Computed values

With DFT-PBE, we obtain for the (110) surface of ScZrCu2 (P4/mmm) (6.8 Å film) a work function of 3.59 eV.
With DFT-r2SCAN, we obtain for a nanosheet of Cu2STe (P4mm) (2L) (remark: doubtful) a work function of 6.29 eV.
With DFT-PBEsol, we obtain for the (001) face of body-centered cubic K (film 10.4 angstroms in thickness) a work function of 2.28 eV. Experiment gives K (Im-3m) a work function of 2.26 eV.
With DFT-PBE, we obtain for the (11-20) face of GaInN2 (R-3m) (film 9.5 angstroms in thickness) a work function of 4.71 eV.
Calculations on a (0001)-cut slab of ScHf3 (≈10 Å thick, Hf → Cd substitution at the outermost Hf sites) with DFT-PBE yield a work function of 3.95 eV.
Calculations on the point defect P_S (site 2 of 5) in a sheet of Hf2Zr3S10 (1/20 substitution) with revPBE yield a work function of 6.10 eV.
With DFT-PBEsol, we obtain for the (10-10) face of CuSe (P63/mmc) (film 6.7 angstroms in thickness) a work function of 5.52 eV.
Calculations on the (001) face of BaSi (Cmcm) (film 12.5 angstroms in thickness) with DFT-PBE yield a work function of 2.40 eV.